DFT results

Calculations on ZrTiSi2 [Pmn21] with PW91 yield a N(E) within ~0.2 eV of EF of 0.292 states/eV per atom.

Calculations on a (110)-oriented surface of tetragonal ordered Sn0.25Si0.25Ge0.5 [I-42d, #122] (d_slab = 4.2 Å, hydrogen termination) with DFT-LDA yield an ionization potential (IP) of 5.09 eV.

With GGA-PBE, we obtain for a B substitutional on Ge (B_Ge) (site 1 of 2) in monoclinic ordered Ge1.5Si1.5N4 [C2, #5] (1 out of 6) a ΔE_sub of -0.18 eV.

With GGA-PBEsol, we obtain for an In substitutional on Ti (In_Ti) in tetragonal IrTiO4 [P-421m, #113] (1 out of 4) (remark: doubtful) a ΔE_sub of 5.11 eV.

Calculations on a neutral C vacancy (next to 2 Mo, 3 Ta and 1 W) in Ta2WMoC4 [Amm2] (24-atom cell) with r²SCAN yield an avg. 1NN radial relaxation around the defect (+ outward, − inward) of 0.042 Å and a displacement d_max of the most displaced host atom of 0.049 Å.

With PET-OMat-S (machine-learned potential), we obtain for a (100)-oriented surface of tetragonal NiCoFe2 [I-4m2, #119] (d_slab = 3.5 Å) a surface energy σ of 2.35 J/m^2.

Calculations on a (110)-oriented surface of orthorhombic Ca2SrF6 [Immm, #71] (d_slab = 6.5 Å) with HSE06@PBE yield a computed smallest direct gap of 8.412 eV.

Calculations on a film with its surfaces parallel to the (001) planes of Pt4Ru (t_film ≈ 14 Å, surface ∥ parent {110}_cubic) with GGA-PBE yield a N(E) within ~0.2 eV of EF of 1.121 states/eV per atom.

With r2SCAN+rVV10, we obtain for monoclinic Sn2Ni3Ag2 [Cm, #8] (remark: doubtful: it includes the strain energy of another functional's geometry) an enthalpy of formation of 0.08 eV per atom.

Calculations on a two-dimensional crystal of rhombohedral PbSiCS [R3m, #160] (2-layer-thick film) with PBEsol+D3 yield a direction-averaged hole mass mh (harmonic mean) of 0.424 m₀.

With WC, we obtain for a (001)-oriented surface of orthorhombic TiO2 [Pnma, #62] (d_slab = 4.5 Å) an electron affinity (EA) of 4.01 eV. Measurements on TiO2 (rutile, P42/mnm) find an electron affinity of 4 eV.

With vdW-DF-cx, we obtain for a neutral Pd vacancy in K2PdC2 [P-3m1] (30-atom cell, from the pure elements) (remark: doubtful: it includes the strain energy of another functional's geometry) a defect formation enthalpy ΔHf of 1.32 eV.

With GGA-PBEsol, we obtain for tetragonal AgLi [P4/mmm, #123] a ρ0λ along c of 9.562 10⁻¹⁶ Ω m².

Calculations on a neutral Te vacancy defect (v_Te) (3-fold site) in pilsenite (Bi4Te3) [R-3m, #166] (supercell of 28 atoms) with DFT-LDA yield a computed occupied-unoccupied gap of 0.118 eV.

With GGA-PBEsol, we obtain for a Br substitutional on Te (Br_Te) in a sheet of MoSTe (1 out of 12) a computed widest band gap in the vicinity of the Fermi level of 0.939 eV and a computed occupied-unoccupied gap of 0.000 eV.

With GGA-PBE, we obtain for HfGeO4 [I41/a] a unit-cell edge length a of 4.888 Å and a unit cell dimension c of 10.59 Å. In experiments on HfGeO4 (I41/a), a = 4.849 Å (scheelite, X-ray diffraction).

With GGA-PBEsol, we obtain for tetragonal ZnIn2Pt [P4/mmm, #123] an average volume per atom of 18.2 A^3/atom.

Calculations on orthorhombic Zn5S2Se2Te [Imm2, #44] with GGA-PBEsol yield a unit-cell edge length a of 3.977 Å, a b of 3.978 Å, a unit cell dimension c of 27.90 Å, a mass per unit volume of 5.091 g cm⁻³, a mean nearest-neighbor separation of 2.409 Å and a minimum atomic pair distance r_min of 2.352 Å.

With optB88-vdW, we obtain for a neutral N vacancy defect (v_N) in hexagonal MoN [P63/mmc, #194] (-0.8% biaxial strain in the (0001) plane, 32-atom supercell) a N(E) within ~0.4 eV of EF of 0.416 states/eV per atom.

With GGA-PBEsol, we obtain for the (001) surface of Mn2Fe3 [C2/m] (4.4 Å film) a N(E) within ~0.2 eV of EF of 1.276 states/eV per atom, a spin polarisation near the Fermi level of 7.99 % and a highest spin moment of any atom of 3.175 μB.

With GGA-PBE, we obtain for orthorhombic Pb2SnSiGe4 [Amm2, #38] an average volume per atom of 29.4 A^3/atom.

With PBEsol+D3, we obtain for a (0001)-oriented surface of trigonal Te (d_slab = 11.9 Å) a computed band-gap energy of 0.00 eV. Experiment gives bulk Te (P3121) a band gap of 0.33 eV (0 K).

With GGA-PBEsol, we obtain for ThPb [R-3m] a N(E) within ~0.2 eV of EF of 0.836 states/eV per atom and a mean carrier speed at the Fermi energy of 4.817 10⁵ m/s.

With DFT-LDA, we obtain for orthorhombic Sn2Sr3O7 [Cmcm, #63] (remark: doubtful: it includes the strain energy of another functional's geometry) an enthalpy of formation of -2.67 eV per atom.